DFT results

Task: estimate the MVS result for the (010) surface of Rh5Sn (C2/m, #12) (3.9 Å thin film).
Answer: workfunction 4.90 eV

Task: estimate the HSE06 result for a neutral Zr vacancy (next to 12 Zr) in Zr6AuAg (I4/mmm) (32-atom cell).
Answer: electronic DOS in a window of about ±0.4 eV centered on the Fermi energy 0.778 states/eV per atom

Q: What does LDA give for the (10-10) surface of Mg2Ni3P (P63/mmc, #194) (12.7 Å thin film) (remark: doubtful: it includes the strain energy of another functional's geometry)?
A: The surface energy is 2.07 J m⁻².

Task: estimate the TM result for a neutral Pt-on-Al antisite in Ba2CaPt7Al2 (R-3m) (48-atom cell).
Answer: electronic DOS in a window of about ±0.4 eV centered on the Fermi energy 0.417 states/eV per atom